Computed values

## rocksalt aluminum phosphide (Fm-3m, #225)
TASK results
DOS within ~0.2 eV of EF: 0.186 states/eV per atom
average Fermi velocity: 5.521 10⁵ m/s

## SrCuGe (P63/mmc)
HSE03 results
DOS within ~0.2 eV of EF: 0.558 states/eV per atom

## V3Se2 (I4/mmm), on the lattice of Nb3Se2
vdW-DF-cx results
DOS within ~0.2 eV of EF: 1.075 states/eV per atom

## monoclinic Ca2HfZrP4 (P2/m, #10)
MS-PBEl results
DOS within ~0.2 eV of EF: 0.109 states/eV per atom

## rhombohedral Au2SnSb (R-3m, #166)
DFT (LDA) results
DOS within ~0.2 eV of EF: 0.449 states/eV per atom
average Fermi velocity: 10.25 10⁵ m/s

## orthorhombic TaMo5 (Cmmm, #65), biaxially strained by +2% in the (001) plane, cell otherwise fixed
r2SCAN+SOC results
DOS within ~0.2 eV of EF: 0.488 states/eV per atom
strain energy: 22.68 meV atom⁻¹
mean in-plane stress σ∥ (positive = tensile): 10.76 GPa

## RuPt3 (I4/mmm), on the lattice of RuIr3
DFT (LDA) results
DOS within ~0.2 eV of EF: 1.189 states/eV per atom
average Fermi velocity: 4.023 10⁵ m/s

## trigonal Pt2ZrS4Te2 (P3m1, #156), constrained to the Hf2ZrS4Te2 lattice
DFT-HSE06 results
DOS within ~0.2 eV of EF: 0.073 states/eV per atom

## rhombohedral Sb4GaPAs4 (R3m, #160), constrained to the In4GaPAs4 lattice
DFT-PBEsol results
DOS within ~0.2 eV of EF: 0.494 states/eV per atom

## tetragonal Ta5V (P4/mmm, #123), -1.5% uniaxial strain parallel to [110]
DFT-PBEsol results
DOS within ~0.2 eV of EF: 1.427 states/eV per atom
strain energy: 2.171 meV atom⁻¹
uniaxial stress (tension positive): -2.802 GPa

## hexagonal La2PtPdP2 (P-6m2, #187)
WC results
DOS within ~0.2 eV of EF: 0.354 states/eV per atom

## trigonal TaTi2S5Se (P3m1, #156)
r2SCAN+D3(BJ) results
DOS within ~0.2 eV of EF: 0.381 states/eV per atom
Voigt–Reuss–Hill shear modulus: 27.80 GPa
VRH-averaged elastic modulus E: 69.87 GPa
elastic stiffness coefficient c11: 175.2 GPa
elastic stiffness coefficient c12: 56.60 GPa
elastic stiffness coefficient c13: 9.32 GPa